[DFT (LDA)] SnSi2Ge3 [No. 44]: distance from silicon to the furthest atom in its first coordination sphere = 2.410 Å
[DFT-PBEsol] Si4GeSn3 [No. 3], [001], [010] shear strain component = +0.75%: mean NN distance = 2.478 Å, minimum first-shell distance around Si = 2.406 Å, distance from silicon to the furthest atom in its first coordination sphere = 2.595 Å